According to GGA-PBEsol, PtLaSiGe in #38 has an enthalpy of formation of -1.02 eV per atom.
According to r²SCAN, Ti6AuGa5 in Immm has an a of 3.968 Å, a unit cell dimension b of 7.936 Å, a lattice parameter c of 11.92 Å, a D_calc of 7.370 g/cm^3, an average nearest-neighbour interatomic distance of 2.759 Å and a shortest nearest-neighbor distance of 2.740 Å.
At the DFT-LDA level, the (11-20) delta-Ni2Al3 surface (d_slab = 4.0 Å) shows a work function Φ of 4.77 eV.
At the HSE06+D3(BJ) level, a two-dimensional crystal of ordered PtSe1.5Te0.5 in #6 (2-layer-thick film) (remark: doubtful: this k-mesh is coarse for a metal) shows an E_vac − E_VBM of 4.55 eV.
According to r²SCAN, a neutral antimony-site vacancy (V_Sb) (4-fold site) in NiCaSb2 in #129 (cell size N_atoms = 32) has a mean outward relaxation of the nearest neighbours around the defect of -0.411 Å and a max. displacement of host atoms of 0.420 Å.
According to GGA-PBEsol, the (010) CdCu2GeSSe3 surface in #8 (d_slab = 12.0 Å) has a surface energy γ of 0.56 J/m².
According to r2SCAN+rVV10, the (100) TaHfVC3 surface in #107 (d_slab = 9.4 Å) has a surface energy γ of 3.52 J/m².
At the GGA-PBEsol level, the (010) ordered AlP0.4As0.4Sb0.2 surface in #8 (d_slab = 4.0 Å) shows a calculated smallest direct gap of 1.981 eV.